DFT-LDA gives AgInAsI (space group R3m) (-1.5% biaxial strain in the (11-20) plane) a volume of 29 Å³/atom.
DFT (PBE) gives the Pt-Ni compound PtNi3 (space group Pmmm, orthorhombic) a formation energy of 0.0 eV/atom.
In experiments on TlCl (CsCl type, Pm-3m), the shear modulus is 9.43 GPa (298 K, Hill average from single-crystal constants, ultrasonic pulse). In experiments on TlCl (Pm-3m), the Young's modulus is 25 GPa. r2SCAN meta-GGA gives thallium chloride (space group Fm-3m, cubic) a shear modulus (Hill average) of 6.74 GPa, a Young's modulus (Hill average) of 18.37 GPa, an elastic constant C11 of 47.78 GPa, an elastic constant C12 of 9.29 GPa and an elastic constant C44 of 2.73 GPa.
DFT (PBEsol) gives antifluorite rubidium sulfide a lowest optical phonon at the zone centre (negative if imaginary) of 82.30 cm⁻¹.